DFT-PBEsol run on cubic beryllium zinc telluride BeZn3Te4 (P-43m), (111) biaxial strain, ε = -0.75% finished: mean atomic volume = 26.1 Å³ per atom